Calculated properties

1. clean C54-TiSi2(001) slab, F atom (bonded to W; F-W 1.90 Å) of intact adsorbed WF6, coverage 0.64 per nm²: PBEsol ΔSCF on r2SCAN+rVV10 geometries (remark: its lab check passed, but had no case like this; the thin slab distorts; the surface is metastable, as it has a lower form; at best metastable, as a reacted form is lower) binding energy of the F 1s photoemission line (zero at the Fermi level, calibrated using one measured line) 683.02 eV
2. HfSi (Pnma), Hf on Si's site: DFT-r2SCAN relaxation volume V_rel calculated with a supercell of 192 lattice sites 14.2 Å3, d_min(defect–Si) 2.60 Å, off-center displacement of the Hf defect atom 0.26 Å, Bader charge on the Hf point-defect atom 0.17 e
3. pristine iridium (111) substrate, Cl atom (bonded to Ti, and to Ir of the surface; one of 3 alike) of intact adsorbed TiCl4, coverage 0.98 per nm²: PBEsol ΔSCF on r2SCAN+rVV10 geometries (remark: not checked against measurements) ΔE_B(Cl 2p3/2) relative to Ti-bonded Cl in TiCl4 gas with the surface's pre-adsorption work function added -2.13 eV
4. pristine (110) facet of Ta, ordered monolayer of the phosphonic acid C4H11O3P (R-PO(OH)2 → RPO3H* + ½ H2, R = butyl), 4.35 molecules per nm², 1 per cell: rev-vdW-DF2 (remark: not checked against measurements) SAM formation energy per molecule vs the unfunctionalized surface and gas-phase precursor (negative if exothermic) -3.31 eV, grafting energy per unit area from the vapour onto the ungrafted surface (negative = favourable) -14.4 eV/nm², WF of the uncoated surface 5.03 eV
5. gas-phase reaction Ru(EtCp)(dmpd) → Ru(EtCp) + dmpd, dmpd: 2,4-dimethylpentadienyl: ωB97M-V//PBE0-D3(BJ) (remark: not checked against measurements; unsure, as CCSD(T) disagrees) molar enthalpy of reaction at 298 K 505.7 kJ/mol
6. gaseous SnH2Ph, name: dihydrido(phenyl)tin: ωB97M-V//ωB97X-D3(BJ) cation energy change on optimisation from the neutral molecule's geometry -0.81 eV, change in anion energy upon geometry optimization from the neutral structure -0.57 eV
7. the aqueous cleavage of the Si-N bond of Si(OH)3-NH2 (a cluster model of silicon nitride) by water (helped by F⁻), 3 further explicit waters, etchant at 1 mol/L, an alternative to the lowest path found, associative path: ωB97M-V/SMD//B3LYP-D4 (remark: this method missed its lab check; ωB97M-V's Si-N barriers are far below those from measured etch rates) Δ‡G at 25 °C (greatest increase from the reactants or any preceding local minimum) 59.8 kJ/mol
8. gas-phase reaction RhCp(CO)(N2) → RhCp(N2) + CO: a collision-limit estimate on PBE0-D3(BJ) (remark: not checked against measurements) log10 of the upper-bound first-order rate constant (s⁻¹) in the high-pressure limit at 200 °C -5.7, log10 of the upper-bound first-order rate constant (s⁻¹) in the high-pressure limit at 300 °C -1.4, log10 of the upper-bound first-order rate constant (s⁻¹) in the high-pressure limit at 400 °C 1.6
9. B2 ScAg (Pm-3m), r2SCAN structure: r2SCAN + SOC + Boltzmann transport with a constant mean free path (remark: the same calculation in r2SCAN missed its lab check) single-band carrier concentration at 295 K from the absolute value of the mean R_H 12.5 ×10²² cm⁻³, μ_H/λ at 295 K (mean free path λ in nm) 0.501 cm²/(V s)
10. clean (010)-oriented NiSi surface (Pnma convention, b shorter than a and c), O atom (in CO; bonded to C) of reacted Cr(CO)6 (split into C5CrO5 (on Ni and Si) and CO (on Ni)), coverage 0.89 per nm²: PBEsol ΔSCF on r2SCAN+rVV10 geometries (remark: its lab check passed, but had no case like this; the thin slab distorts; the surface is metastable, as it has a lower form; other products may be lower) binding energy of the O 1s photoemission line (zero at the Fermi level, calibrated using one measured line) 532.69 eV
11. step SiH4* + Cl* → SiH3* + HCl* on NiSi2(111) with Si termination: optB88-vdW//rev-vdW-DF2 (remark: not checked against measurements) reaction energy E_rxn, non-interacting separate adsorbates 0.73 eV
12. wurtzite gallium mononitride, F_i–V_Ga pair, charge +1, spin 3/2, about C3v symmetry, nucleus: Ga with 4 N at 1.94 to 1.98 Å, 4.94 Å from the atom with the most spin: DD-PBE0 on HSE06 geometries (remark: a state with opposed spins is lower; the ground state is unsure; the isotropic part lacks core polarization) isotropic hyperfine parameter a(⁶⁹Ga) -3.07 MHz, axial hyperfine coupling constant b of ⁶⁹Ga (with A∥ = a + 2b) 0.36 MHz
13. N vacancy near the interface of Si3N4 on polar GaN surfaces, 1.4 Å into the amorphous Si3N4 from interface 2, the N face, (000-1), of GaN against Si3N4, total charge +1, reaction: the N vacancy + H2 → 2 H on its cations: HISS + transition-state theory with a kT/h prefactor (remark: one path at one site in one model; the bonds that change differ from those named; the reactants have a lower arrangement; not checked against measurements) log10 k_f (k_f in s⁻¹, ZPE-corrected) at 125 °C 3.1, log10 k_f (k_f in s⁻¹, ZPE-corrected) at 400 °C 7.4
14. vacuum-separated Hf0.5Zr0.5O2 (101) slab containing 3 cation planes and constructed from the tetragonal structure (space group P42/nmc), indexed on a 3.6 × 3.6 × 5.2 Å cell, Hf and Zr in alternate planes, in-plane lattice relaxed, with areas as cut, bare: r2SCAN+rVV10 (remark: not checked against measurements) E(parent bulk) − E(monoclinic P21/c bulk) 94.9 meV per cation
15. scission of surface-bound CHCHCCCHO into surface-bound CCCHO and C2H2 on Mo(321): rev-vdW-DF2 (remark: this method missed its lab check) activation energy from the adsorbed reactant 0.59 eV
16. interstitial H near the interface of orthorhombic Hf0.5Zr0.5O2(100) on amorphous SiO2, 2.7 Å into the amorphous SiO2 from interface 2, bonded to 1 O at charge +1, bonded to 1 Si + 1 Zr at charge -1: TASK (remark: one site in one model; its depth differs with its charge; the same calculation in HSE06 missed its lab check) effective Hubbard correlation energy U of the defect at charge 0 -3.83 eV
17. RuAl (Pm-3m), free-standing 0.63 nm thick (110) film, 3 atomic layers, with 7.9 F atoms/nm² adsorbed in an ordered layer on the top face, 300 K, current along [1-10]: RPBE on rescaled r2SCAN geometries (remark: not checked against measurements) ballistic conductance normalised to width 5.33 G₀/nm, specific ballistic conductance G_b/A 0.645 ×10¹⁵ S/m², area-normalized ballistic conductance relative to bulk 0.486, σ/σ_bulk in the constant relaxation time approximation with τ = τ_bulk 0.262, ballistic conductance ratio G/G_clean (same crystallographic direction) 0.737
18. thermal ALD of Ru on Ru(0001) from Ru(CH2CHCHCH2)(CO)3, then O2, then H2, doses: 10 Pa for 2 s then 100 Pa for 10 s then 100 Pa for 10 s, with 5 s purges: a mean-field microkinetic model on rev-vdW-DF2 (worse than guessing on published processes) (remark: this model missed its lab check; the precursor already loosens a ligand as it lands; the model has no sink for the precursor's carbon, so any that stays limits growth; self-limited growth) net GPC (Ru, 100 °C) 1.5 atoms/nm², net GPC (Ru, 200 °C) 3.8 atoms/nm², net GPC (Ru, 300 °C) 4.0 atoms/nm², net GPC (Ru, 400 °C) 4.0 atoms/nm²
19. the first transition state in the aqueous cleavage of the Si-H bond of Si(GeH3)(SiH3)(OH)-H (a cluster model of SiGe) by F⁻, 3 further explicit waters, etchant at 1 mol/L, associative path; at this point: Si-F forms: B3LYP-D4/C-PCM Si(central)–H(leaving) bond length 1.487 Å, magnitude of the imaginary vibrational frequency 97 1/cm, interatomic distance r(Si-F) for the developing bond 2.206 Å, angle θ between the incipient bond and the bond to the leaving group (LG) 80 degrees
20. layered hexagonal (held flat) GaN with Si on 6.25% of the cation sites and compensating vacancies on 2.08% of the cation sites, stress-free, one quasi-random Ga44Si3N48 cell: DFT-r2SCAN (remark: not checked against measurements) a lattice parameter 3.276 Å, cell length c 4.760 Å
21. diamond cubic elemental silicon, Fe_i–B_Si pair, charge +1, spin 2, about Cs symmetry, nucleus: Si with 1 B at 2.10 Å and 3 Si at 2.39 Å, 4.27 Å from the atom with the most spin: DFT-HSE06 (remark: the isotropic part lacks core polarization) ²⁹Si isotropic hf coupling (A_xx + A_yy + A_zz)/3 -9.79 MHz, ²⁹Si anisotropic hyperfine parameter b (with A∥ = a + 2b) -1.23 MHz
22. reaction Rh(C2H4)2(acac)* + H* → Rh(C2H4)2* + Hacac* on Rh(211), Hacac: acetylacetone (enol), acac: acetylacetonate: r2SCAN+rVV10//rev-vdW-DF2 (remark: the same calculation in rev-vdW-DF2 missed its lab check; only an estimate, as no saddle converged; the slab's lower magnetic state isn't used) activation barrier from reactants adsorbed at infinite separation 1.47 eV
23. Zn-substituted anatase TiO2 with 1 Zn on the Ti sublattice and 1 vacancy on the O sublattice per 8 f.u., lowest arrangement found, stress-free, space group Cm: r2SCAN+rVV10 (remark: not checked against measurements) calculated energy gap 2.7 eV
24. Cl on a Si site at the Σ5 (310)[001] symmetric tilt grain boundary of CaF2-type CoSi2, one solute atom per 0.89 nm²: DFT-r2SCAN (remark: not checked against measurements; a lower, rearranged form isn't counted; the host has moments that may be an artifact; the fracture surfaces are metastable) change in Griffith work of interfacial separation per solute atom (Rice-Wang, negative if embrittling), solute kept at the site where cleavage finds it -2.36 eV, change in the Griffith work of interfacial separation due to the solute (solute left at the site where cleavage finds it) -0.42 J/m2, as-cleaved fracture-surface segregation energy relative to substitutional solute in bulk CoSi2 (negative = attractive) -4.63 eV
25. an O vacancy in amorphous In-Ga-Zn oxide (In:Ga:Zn = 2:1:1), 171-atom sample no. 2: HISS (remark: a learned potential made the glass; not checked against measurements; corrected for the glass's own relaxation) long-range diffusion barrier relative to the most stable site, q = +2 1.04 eV
26. capture of a free electron by vapor-phase AuCl(PF3) with dissociation to AuCl⁻ + PF3: PBE0-D3(BJ)//ωB97X-D3(BJ) (remark: not checked against measurements) thermochemical threshold at 0 K 0.29 eV
27. substitutional Cl on the Se site in freestanding 1T-ZrSe2 monolayer: DFT-HSE06 (remark: a shallow level, mostly set by the cell's size; depends on the cell's size; such values missed their lab check) transition level ε(+/0) measured from the VBM 1.01 eV, transition level ε(+/0) measured down from the CBM 0.20 eV, absolute (+1/0) transition level (vacuum level = 0) -5.17 eV
28. amorphous HfO2 with 6.7 OH per nm², reaction AsH3 → AsH2* + H* (with the H going to the surface's O), 1.19 nm² cell, gas at 10 Pa: transition-state theory on rev-vdW-DF2//r2SCAN+rVV10 (remark: this method missed its lab check on sticking probabilities; one patch of a glass that a learned potential made; other bonds change too) k_B T² d ln k/dT for the reaction from the adsorbed state at 250 °C 0.72 eV, log10 k_fwd (k_fwd in s⁻¹, adsorbed reactant) at 250 °C 4.8, lg(k_rev/s⁻¹), T = 250 °C 13.0, log10 of the gross forward rate per site in s⁻¹ at 250 °C, not corrected for the reverse reaction -2.5
29. free-standing brookite TiO2(100) slab with 6 cation layers, indexed on a 9.2 × 5.4 × 5.1 Å cell, with 1 × (O replaced by 2 F) on each face per 28 Å² cell: HSE06 on r2SCAN+rVV10 geometries (remark: not checked against measurements; the k-mesh can miss a band edge) EA (bulk band edge, mean of both faces) 5.66 eV
30. Zr adatom on CrB-structured ZrAl(001) with mixed Al–Zr termination, ideal cut: RPBE + transition-state theory with r2SCAN vibrations (remark: the same calculation in r2SCAN missed its lab check on pure metals' adatoms; its lowest form is Zr on Al's site plus Al adatom; a lower path may exist; uses lower magnetic states in which it wasn't relaxed; this ideal face wouldn't be stable in equilibrium) base-10 logarithm of the defect diffusion coefficient (cm²/s) across [100] at 300 °C -19.3
31. one H2 molecule on free-standing monolayer h-BN with a single B vacancy, dissociated and chemisorbed: r2SCAN+rVV10 (remark: one such state, which may not be the lowest) centre-of-mass height above the mid-plane of the sheet 0.00 Å, in-plane distance from the molecule's centre of mass to the defect centre 0.29 Å, Bader charge of the molecule's atoms together 0.93 e, closest H(molecule)···N(sheet) contact 1.01 Å, H-H distance between the molecule's formerly bonded atoms 1.832 Å, greatest distance by which a membrane atom is displaced 0.27 Å
32. gas-phase reaction MgCl(NCO) → MgCl + NCO: a collision-limit estimate on CCSD(T)//PBE0-D3(BJ) (remark: not checked against measurements) log10 of the upper-bound first-order rate constant (s⁻¹) in the high-pressure limit at 200 °C -32.5, log10 of the upper-bound first-order rate constant (s⁻¹) in the high-pressure limit at 300 °C -23.6, log10 of the upper-bound first-order rate constant (s⁻¹) in the high-pressure limit at 400 °C -17.4